Computed values

Task: estimate the DFT (PBEsol) result for Sn_i in AlN (ground-state configuration along the migration path) (remark: depends on the cell's size; a rival form or path lies close; not checked against measurements).
Answer: lowest eigenvalue of the elastic dipole tensor in charge state 0 (positive for lattice expansion) 29.3 eV, middle principal value of the elastic dipole tensor P_ij at q = 0 (positive = expands the crystal) 34.6 eV and largest principal value of the elastic dipole tensor in charge state 0 (positive for lattice expansion) 38.8 eV

Q: What does HISS + transition-state theory with r2SCAN prefactors give for an interstitial H2 molecule in a-InGaO with In:Ga = 1:1 (mean over sites beside voids) (remark: a learned potential made the glass; not checked against measurements)?
A: The lg of the lowest-barrier H2 → metal–H + hydroxyl rate in s⁻¹, 0 charge state, 100 °C is 4.4, the lg of the lowest-barrier H2 → metal–H + hydroxyl rate in s⁻¹, 0 charge state, 250 °C is 6.6 and the lg of the lowest-barrier H2 → metal–H + hydroxyl rate in s⁻¹, 0 charge state, 400 °C is 7.8.

Task: estimate the r2SCAN molecular dynamics result for one impact of a neutral 35 eV Ar atom on bare Mo(110) (incident along the normal, on a line that passes 0.87 Å from Mo at the top and 0.84 Å from Mo 2.1 Å below the top, slab at 0 K, depths below the host's highest atom, negative above it) (remark: one trajectory, not a mean).
Answer: depth of the impinging particle after 1 fs of simulation time -4.12 Å, depth of the impinging particle after 6 fs of simulation time -3.47 Å, depth of the impinging particle after 11 fs of simulation time -2.82 Å, depth of the impinging particle after 16 fs of simulation time -2.17 Å, depth of the impinging particle after 21.3 fs of simulation time -1.53 Å and depth of the impinging particle after 26.4 fs of simulation time -1.06 Å

Task: estimate the r2SCAN+rVV10 result for Mo(CO)6 adsorbed on amorphous WO3 with 4.1 OH/nm² (model of the native oxide on W) (A = 1.46 nm² per cell) (remark: one patch of a glass that a learned potential made).
Answer: supercell dipole moment change due to adsorption, positive when the positive end points to the vacuum 0.15 e Å, zero-point energy (ZPE) contribution to the adsorption energy 0.02 eV and molar entropy of adsorption (harmonic) at 250 °C and 1 bar -168 J/(mol K)

Task: estimate the DD-r2SCAN result for As on Si's site next to F on C's site in 4H-SiC in P63mc (in its lowest form at each charge) (remark: not checked against measurements).
Answer: lowest principal value of the defect elastic dipole, q = +1, Fermi energy at the valence-band maximum (expansion positive) 5.3 eV, median eigenvalue of P_ij for q = +1 and E_F = E_v (positive = lattice expansion) 13.3 eV and largest principal elastic dipole component, q = +1, Fermi level referenced to and set at the VBM (positive sign for lattice dilation) 20.1 eV

Task: estimate the ωB97M-V//ωB97X-D3(BJ) result for gas-phase bond cleavage in CClBr2⁻ yielding CClBr + Br⁻ (remark: not checked against measurements).
Answer: fragmentation energy at 0 K 1.14 eV

Task: estimate the HSE06 hybrid DFT result for Pca2₁ ZrO2 with 9.38% Ba on cation sites, compensated by vacancies on 4.69% of O sites (stress-free, Zr29Ba3O61 SQS supercell, one configuration) (remark: not checked against measurements; the polar phase is strongly distorted).
Answer: bulk modulus (Voigt–Reuss–Hill average) 160 GPa and Hill-averaged shear modulus 69 GPa

Task: estimate the CCSD(T)//PBE0-D3(BJ) result for the gas-phase reaction [ZnCl(NMe2)]2 → 2 ZnCl(NMe2) (remark: not checked against measurements).
Answer: ΔH_diss(298 K) 194.2 kJ/mol

Q: What does rev-vdW-DF2 give for Ru(dmbd)(CO)3 adsorbed on Ru(0001) precovered with 5.0 O per nm² (1.59 nm² cell, dmbd: 2,3-dimethylbutadiene) (remark: this method missed its lab check on clean surfaces)?
A: The binding energy to the surface (negative if bound) is -3.02 eV.

Task: estimate the r2SCAN+rVV10 result for the reaction Hf-O + CH3OH → Hf-OCH3 + H-O of one molecule with one Hf-O bond in amorphous HfO2 (at one 2.17 Å bond picked as typical, with the attacked Hf bonded to 7 O, and the leaving O to 4 Hf at angles of 101°, 106° and 130° to the bond) (remark: barely checked against measurements; a learned potential made the glass; probably about 0.2 eV too low, to judge by coupled cluster on molecules; the search is unsure in glasses with a metal; the attacked bond doesn't fully break; a higher saddle may lie on the way).
Answer: transition-state energy relative to the gas-phase molecule and pristine glass 3.25 eV

Task: estimate the ωB97M-V//ωB97X-D3(BJ) result for gaseous MoO(OiPr) (name: isopropoxooxomolybdenum) (remark: not checked against measurements).
Answer: AIE 7.45 eV

Task: estimate the r2SCAN + transition-state theory with a kT/h prefactor result for a threefold-coordinated As with a dangling bond (bonded to three Ga) near the HfO2/GaAs(110) interface (1.2 Å into the GaAs from interface 2, the lower (110) face of GaAs against HfO2, total charge +1, reaction: among the atoms of As-H + H on an anion, a step that breaks As-H and O-H and forms As-H and As-H) (remark: one path at one site in one model; a more direct path may be much lower; not checked against measurements).
Answer: lg(k_f/s⁻¹), ZPE-corrected, at 125 °C -3.3 and lg(k_f/s⁻¹), ZPE-corrected, at 400 °C 3.6

Task: estimate the RPBE on rescaled rev-vdW-DF2 geometries result for a single N-for-Ni substitution 4.2 Å under the mixed Al–Ni termination of NiAl(110) (N shifts off the site during geometry optimization) (remark: the same calculation in rev-vdW-DF2 missed its lab check on pure metals).
Answer: E_f(N_Ni) vs. NH3(g) − 3/2 H2(g) and FM solid Ni 2.66 eV

Q: What does B3LYP-D4/C-PCM give for the second transition state in the aqueous cleavage of the Hf-O bond of Hf(OH)3-OSi(OH)3 (a cluster model of a silicate of Hf) by HF with H3O⁺ (3 further explicit waters, etchant at 1 mol/L, its parts already together, a path on which the metal first binds the new group; at this point: H transfer)?
A: The Hf–O(leaving group) distance is 2.210 Å and the imaginary frequency magnitude is 539 cm⁻¹.

Task: estimate the LAK on r2SCAN geometries result for a Ga atom (bonded to 4 O; 2.81 Å from the defect) at an O vacancy holding one H (charge +1; as H on metal; the missing O was bonded to 2 In, 1 Ga and 1 Zn; nearest metals Zn at 1.8 Å, In at 2.0 Å, In at 2.1 Å, Ga at 2.8 Å and Ga at 3.5 Å) in amorphous oxide with a metal composition of In:Ga:Zn = 3:1:2 (remark: such values missed their lab check; a learned potential made the glass; the sign means little, as η is near 1).
Answer: C_Q (e²qQ/h) of ⁷¹Ga -14.0 MHz

Task: estimate the HSE06 on r2SCAN geometries result for an O atom (bonded to 3 In and 1 Ga; 2.53 Å from the defect) at an O vacancy holding one H (charge -1; as H on metal; the missing O was bonded to 2 Ga and 1 Zn; nearest metals Zn at 1.4 Å, Ga at 1.4 Å, Ga at 2.0 Å, Zn at 3.4 Å and Zn at 3.7 Å) in amorphous InGaZnO4 (cooled at 3 K/ps) (remark: such values missed their lab check; a learned potential made the glass; it may ionize in a larger cell; metals trap two of the electrons, and in HSE06 such forms are almost never as stable as charge +1).
Answer: ¹⁷O quadrupolar coupling constant C_Q -1.63 MHz

Q: What does harmonic transition-state theory on RPBE//rev-vdW-DF2 give for Al(C2H5)2F* → Al(C2H5)2* + F* on Al/Rh-terminated RhAl(110)?
A: The log10 of the forward rate constant in s⁻¹ at 200 °C is 7.3, the log10 of the forward rate constant in s⁻¹ at 300 °C is 8.6, the log10 of the forward rate constant in s⁻¹ at 400 °C is 9.6, the log₁₀(k_−1/s⁻¹), reverse step, per site with θ = 1 for each reacting adsorbate, T = 300 °C is 13.1 and the log10 of the reactive sticking probability at 300 °C is -5.3.

Task: estimate the r2SCAN+rVV10 result for 3-hexyne adsorbed on diamond(100)-(2×1), with one H on each dimer atom (coverage 0.99 per nm², intact).
Answer: substrate deformation energy E_def,sub 0.00 eV, ΔE_def of the adsorbate 0.00 eV, interaction energy between the deformed adsorbate and the deformed surface -0.51 eV and ΔE_c,nl on adsorption (nonlocal dispersion term) -0.38 eV

Task: estimate the a collision-limit estimate on r2SCAN-D4//PBE0-D3(BJ) result for the gas-phase reaction TaEtCl4 → TaCl4 + Et (remark: not checked against measurements).
Answer: maximum possible log10 k∞ at 200 °C, k∞ in s⁻¹ -2.3, maximum possible log10 k∞ at 300 °C, k∞ in s⁻¹ 1.5 and maximum possible log10 k∞ at 400 °C, k∞ in s⁻¹ 4.2

Task: estimate the LAK on r2SCAN geometries result for an O atom (of a hydroxyl; neighbours Ga at 1.92 Å (which has 5 O), In at 2.27 Å (6 O); H at 0.978 Å; 0.98 Å from the defect) at interstitial H (charge -1; as a hydroxyl; nearest metals Ga at 2.3 Å, Ga at 2.6 Å, Ga at 2.7 Å, In at 2.8 Å and Ga at 3.1 Å) in amorphous In-Ga-O with In:Ga = 1:2 (remark: such values missed their lab check; a learned potential made the glass; metals trap two of the electrons, and in HSE06 such forms are almost never as stable as charge +1; includes a lasting rearrangement of the glass).
Answer: ¹⁷O quadrupolar coupling constant C_Q 6.62 MHz and quadrupolar asymmetry parameter η_Q 0.69

Q: What does rev-vdW-DF2 give for an ordered monolayer of the sulfonic acid C4H10O3S (R-SO3H → RSO3* + ½ H2, R = butyl) on bare Co(0001) (3.81 molecules per nm², 1 per cell) (remark: this kind of calculation missed its lab check)?
A: The molecular layer thickness, taken as the vertical distance from the uncoated surface's top atom to the layer's top atom, H not counted is 6.6 Å.

Task: estimate the PBE0-D3(BJ) on r2SCAN+rVV10 geometries result for the reaction Mg-O + HF → Mg-F + H-O of one molecule with one Mg-O bond in a-MgSiO3 (at one 2.02 Å bond picked for a low product, with the attacked Mg bonded to 5 O, and the leaving O to 1 Si and 2 Mg at angles of 91° and 137° to the bond) (remark: a learned potential made the glass; a higher saddle may lie on the way).
Answer: calculated supercell bandgap at the Γ point in the transition state 6.19 eV

Task: estimate the PBEsol on rescaled r2SCAN geometries result for a freestanding NW (wire axis ∥ [100], D = 1.55 nm) of Ag in #225 (45 atoms/cell, 300 K, I ∥ wire axis) (remark: not checked against measurements).
Answer: ballistic conductance 18.2 G₀, area-specific ballistic conductance G_bal/A 0.764 ×10¹⁵ S/m², bulk-normalized ballistic conductance per area 0.878 and σ/σ_bulk in the constant relaxation time approximation with τ = τ_bulk 0.709

Task: estimate the HSE06 hybrid DFT result for As_i in hexagonal GeO2 (remark: a lower state may be missing; a charge may not be stable; an unsure finite-size correction; the carriers may be the host's own; the host's gap may be too narrow; this method missed its lab check).
Answer: (5+/3+) transition level above the valence band 0.29 eV and (5+/3+) transition level below the conduction band 5.57 eV

Q: What does ωB97M-V//r2SCAN+rVV10 give for the reaction Ru(tmm)(CO)3 → RuC7H6O3* (in which its C bonds to the surface's O; Ru(tmm)(CO)3 = tricarbonyl(trimethylenemethane)ruthenium) on hydroxylated m-ZrO2(-111) surface (4.5 bridging OH/nm²) (A = 1.33 nm² per cell) (remark: r2SCAN+rVV10 missed its lab check on barriers)?
A: The energy barrier with respect to the adsorbed state is 0.97 eV and the transition-state level, with the zero of energy at the separated reactants is 0.15 eV.

Q: What does r2SCAN+rVV10 give for a free-standing (111) film of 5 cation layers cut from polar orthorhombic (Pca21) Hf0.5Zr0.5O2 (polar axis c, Hf and Zr in alternate planes, in-plane lattice relaxed, with areas as cut, bare) (remark: not checked against measurements; includes the effect of the field from its faces' net charge)?
A: The surface excess energy per unit area relative to the parent crystal, averaged over both sides is 1.628 J m⁻² and the energy with respect to the bulk monoclinic (P21/c) phase is 499.9 meV per cation.

Task: estimate the DFT (PBEsol) result for Mn at the coincidence interface of Cu(111) with N-terminated TiN(111) (one solute atom per 0.66 nm², matched at 4:3 surface cells, rotated by 30°, TiN strained by -2.4% and -2.4%) (remark: the same calculation in r2SCAN missed its lab check; an idealized interface, with no sites tried inside the TiN).
Answer: change in Griffith work of interfacial separation per solute atom (Rice-Wang, negative if embrittling), solute on the TiN fracture surface -0.96 eV

Q: What does PBEsol ΔSCF on HSE06 geometries give for a Ga atom (bonded to 1 H at 1.78 Å and 4 N at 1.98 to 2.02 Å; bonded to the added H; 4.0 Å into the GaN from the interface at the N face (000-1) of GaN) at interstitial H (charge -1; 4.6 Å into the GaN from the interface at the N face (000-1) of GaN) in a stack of SiO2/GaN stack with interfaces on the polar GaN faces (remark: atoms' shifts narrowly missed their lab check; one small model of the interface)?
A: The Ga 2p core-level shift (CLS) referenced to the same atom in the defect-free cell is -0.71 eV, the Ga 2p ΔBE, initial-state part (with defect minus without, same atom) is -0.69 eV and the final-state term of ΔE_B(Ga 2p) relative to the same atom in the defect-free model is -0.02 eV.

Q: What does RPBE//r2SCAN+rVV10 give for the reaction Ni* + 2 Cl* + CO(g) → NiCl2(CO)(g) at the added Ni atom (originally bonded to 4 Cl) on NiCl2(10-14) + 1 NiCl2 unit (surface area of 1.44 nm² per cell) (remark: not checked against measurements; another spin state is close in energy; its electronic state is in doubt)?
A: The overall energy of reaction per atom etched is -0.43 eV.

Task: estimate the r2SCAN meta-GGA result for O interstitial in amorphous In-Ga-Zn-O (In:Ga:Zn = 3:2:1) (charge -1, bonds r(Ga–O) = 1.99 Å and 2.12 Å, r(In–O) = 2.14 Å) (remark: a learned potential made the glass).
Answer: Bader charge q_Bader of that O -1.10 e

Task: estimate the harmonic transition-state theory on optB88-vdW//rev-vdW-DF2 result for Hf(HN(CH3)2)(NH)* → Hf(NH)* + HN(CH3)2* on HfN(100) (mixed Hf/N termination) (remark: the same calculation in rev-vdW-DF2 missed its lab check on barriers; the program warned about an electronic state).
Answer: log10 of the forward rate constant in s⁻¹ at 200 °C 4.2, log10 of the forward rate constant in s⁻¹ at 300 °C 5.7, log10 of the forward rate constant in s⁻¹ at 400 °C 6.7 and log₁₀(k_−1/s⁻¹), reverse step, per site with θ = 1 for each reacting adsorbate, T = 300 °C 6.6

Q: What does HSE06 hybrid DFT give for Li3Au in #225 (relaxed using the r2SCAN functional) (remark: the lattice has imaginary phonons at 295 K in one or more functionals)?
A: The average Fermi velocity is 10.2 ×10⁵ m/s.